Simulation summary

When a Si(Ge) center in Mn3Fe2Ge3 (P63/mcm) (1 in 12) is calculated with PBEsol+DMFT, the highest long-lived on-site d-electron moment in the paramagnetic (PM) phase is 2.754 μ_B and the largest equal-time local magnetic moment of any d shell is 3.115 μ_B.
When the (0 1 0) surface of Cs2PdBi2 (Cmcm) (15.1 Å film) is calculated with PBEsol+DMFT, the highest long-lived on-site d-electron moment in the paramagnetic (PM) phase is 0.000 μ_B and the largest equal-time local magnetic moment of any d shell is 0.605 μ_B.
When the (10-10) surface of FeIrGa (P-62m) (16.4 Å film) is calculated with PBEsol+DMFT, the highest long-lived on-site d-electron moment in the paramagnetic (PM) phase is 2.441 μ_B and the largest equal-time local magnetic moment of any d shell is 2.729 μ_B.
When the (1 1 0) surface of CoPt2Cu (P4/mmm) (5.7 Å film) is calculated with PBEsol+DMFT, the highest long-lived on-site d-electron moment in the paramagnetic (PM) phase is 1.881 μ_B and the largest equal-time local magnetic moment of any d shell is 2.019 μ_B.